DFT results

Q: What does DFT-r2SCAN give for Hf4ZnC2Sb (space group P-6m2)?
A: The average partial charge on hafnium by Bader partitioning is 1.66 e, the average partial charge on zinc by Bader partitioning is -1.07 e, the average partial charge on carbon by Bader partitioning is -2.27 e and the average partial charge on antimony by Bader partitioning is -1.03 e.

Task: estimate the DFT-r2SCAN result for YPd2Ga3 (space group Cmcm).
Answer: average partial charge on yttrium by Bader partitioning 1.71 e, average partial charge on palladium by Bader partitioning -0.85 e and average partial charge on gallium by Bader partitioning 0.00 e

Task: estimate the r2SCAN+rVV10 result for C14H17ClO3S (space group P21).
Answer: average partial charge on carbon by Bader partitioning 0.17 e, average partial charge on hydrogen by Bader partitioning 0.09 e, average partial charge on oxygen by Bader partitioning -1.19 e, average partial charge on sulfur by Bader partitioning 0.04 e and average partial charge on chlorine by Bader partitioning -0.32 e

Q: What does DFT-r2SCAN give for LaCu4P3 (space group P4/nmm)?
A: The average partial charge on lanthanum by Bader partitioning is 1.55 e, the average partial charge on copper by Bader partitioning is 0.23 e and the average partial charge on phosphorus by Bader partitioning is -0.83 e.

Q: What does DFT-r2SCAN give for Y2CrAgC (space group P4/mmm)?
A: The average partial charge on yttrium by Bader partitioning is 1.69 e, the average partial charge on chromium by Bader partitioning is 0.34 e, the average partial charge on silver by Bader partitioning is -1.63 e and the average partial charge on carbon by Bader partitioning is -2.09 e.

Q: What does r2SCAN+rVV10 give for C15H11N3O6 (space group P-1)?
A: The average partial charge on carbon by Bader partitioning is 0.37 e, the average partial charge on hydrogen by Bader partitioning is 0.25 e, the average partial charge on oxygen by Bader partitioning is -0.99 e and the average partial charge on nitrogen by Bader partitioning is -0.78 e.

Task: estimate the r2SCAN+U result for Sr3Fe2MoO9 (space group P-3m1).
Answer: average partial charge on strontium by Bader partitioning 1.64 e, average partial charge on iron by Bader partitioning 1.91 e, average partial charge on molybdenum by Bader partitioning 2.90 e and average partial charge on oxygen by Bader partitioning -1.29 e

Q: What does r2SCAN+rVV10 give for Y6CrSb2 (space group P-62m)?
A: The average partial charge on yttrium by Bader partitioning is 1.20 e, the average partial charge on chromium by Bader partitioning is -2.81 e and the average partial charge on antimony by Bader partitioning is -2.18 e.